orthorhombic ordered TiGa0.25Al0.75 [Cmmm] by r2SCAN => mean density of states in a window of roughly ±0.2 eV centred on E_F 0.754 states/eV per atom
rhombohedral Ag1 In1 [R-3m], under biaxial strain of +3% in the (0001) plane, other dimensions fixed by LDA => mean density of states in a window of roughly ±0.2 eV centred on E_F 0.366 states/eV per atom, average band velocity magnitude at E_F 11.65 10⁵ m/s
orthorhombic Co1 Fe2 Pt1 [Pmmm] by SCAN => mean density of states in a window of roughly ±0.2 eV centred on E_F 0.679 states/eV per atom, average band velocity magnitude at E_F 4.056 10⁵ m/s, spin polarisation near the Fermi level -60.02 %, maximum local spin moment 3.022 Bohr magnetons
monoclinic Re1 Se6 Sn1 W1 [Cm], -1% equibiaxial strain in (001) by LDA => mean density of states in a window of roughly ±0.2 eV centred on E_F 0.341 states/eV per atom
ZrS2 [Fm-3m] by LDA+SOC (remark: doubtful) => mean density of states in a window of roughly ±0.2 eV centred on E_F 0.202 states/eV per atom
tetragonal ordered Si2.5Ge0.5C2 [I-4m2] by SCAN => mean density of states in a window of roughly ±0.2 eV centred on E_F 0.142 states/eV per atom
hexagonal O6 Ti1 Y3 [P-62m], +0.75% equibiaxial strain in (0001) by LDA => mean density of states in a window of roughly ±0.2 eV centred on E_F 0.467 states/eV per atom, spin polarisation near the Fermi level 64.92 %, maximum local spin moment 0.638 Bohr magnetons
Cu2InAl3 [Fmm2] by LDA => mean density of states in a window of roughly ±0.2 eV centred on E_F 0.346 states/eV per atom
monoclinic C2 Ge3 Si4 Sn1 [Cm], -2% equibiaxial strain in (001) by r2SCAN => mean density of states in a window of roughly ±0.2 eV centred on E_F 0.053 states/eV per atom, strain energy 10.19 meV per atom, mean in-plane normal stress in the tension-positive convention -4.739 GPa
Ge1 In2 S2 Te2, two-dimensional (2D) nanosheet by LDA => mean density of states in a window of roughly ±0.2 eV centred on E_F 0.218 states/eV per atom
rhombohedral ordered Sn0.2Si0.3Ge0.5 [R3m], -0.75% equibiaxial strain in (11-20) by PBE => mean density of states in a window of roughly ±0.2 eV centred on E_F 0.057 states/eV per atom, strain energy 1.268 meV per atom, mean in-plane normal stress in the tension-positive convention -1.006 GPa
Nb2WMo [P2/m], -3.6% biaxial strain in the (100) plane, other dimensions held by r2SCAN => mean density of states in a window of roughly ±0.2 eV centred on E_F 0.540 states/eV per atom, average band velocity magnitude at E_F 7.215 10⁵ m/s, strain energy 78.05 meV per atom, mean in-plane normal stress in the tension-positive convention -22.21 GPa
face-centered cubic Ag, uniaxially strained by -2% along [001] by SCC-DFTB (tight binding) => mean density of states in a window of roughly ±0.2 eV centred on E_F 0.337 states/eV per atom, average band velocity magnitude at E_F 11.68 10⁵ m/s, strain energy 0.452 meV per atom, uniaxial stress σ (positive in tension) -0.410 GPa
monoclinic C4 Si3 Zr1 [Pm], pressure: 3 GPa by PBEsol => mean density of states in a window of roughly ±0.2 eV centred on E_F 0.243 states/eV per atom
trigonal Hf1 S5 Se1 Ti2 [P3m1] by PBE+D3(BJ) (remark: doubtful) => mean density of states in a window of roughly ±0.2 eV centred on E_F 0.120 states/eV per atom
cubic Ru1 Si2 [Fm-3m] by r²SCAN+rVV10 => mean density of states in a window of roughly ±0.2 eV centred on E_F 0.690 states/eV per atom, average band velocity magnitude at E_F 6.033 10⁵ m/s